First-principles data

hybrid DFT (HSE06) gives In₅AsP₄ (space group Cmc2₁, #36) a theoretical VBM–CBM gap of 1.27 eV.

phonons alone in r²SCAN, at 300 K predicts that ScTi₄C₄O (space group P4/nmm, #129) has a r2SCAN electron mean free path at 300 K, including any spin-orbit correction of 6.7 nm and a ρ_ph(300 K) of 34.88 μΩ cm.

r²SCAN+rVV10 gives w-boron arsenide a mass density of 5.24 g/cm^3, a ΔE vs. competing phases of 18 meV/atom and a cohesion energy of 4.79 eV/atom. In experiments on BAs (F-43m), the density is 5.22 g/cm³.

r²SCAN+U predicts that tetragonal praseodymium orthovanadate (space group I4₁/amd, #141) has a modulus of rigidity of 40 GPa and a Young's modulus of 109 GPa.

r²SCAN, for one domain at 0 K predicts that BaGa₂O₄ (barium gallate) (space group P2₁, #4) has a magnitude of the longitudinal piezoelectric coefficient d_33 along c of 0.0 pC/N.

r²SCAN+rVV10 predicts that Tl₅VO₅ (space group P1, #1) has a proportion of the positive part of the thermal expansion coefficient α at 300 K cancelled by phonons with Grüneisen parameter γ < 0, from the r2SCAN functional of 0.00 %.

DFT (r2SCAN) gives Li₂Cu₃Al (space group P6₃/mmc, #194) a width of the photon-energy range with indefinite permittivity of 0.00 eV, a metric chroma (C*) of 12, a L* colour parameter of 91, an a* value of -2, a b* of 12 and a minimum ħω_p over polarizations of 4.69 eV.

r²SCAN+rVV10 predicts that Zn2TiSnN4 (space group Pmn21) has a volume per atom of 12.6 Å³/atom.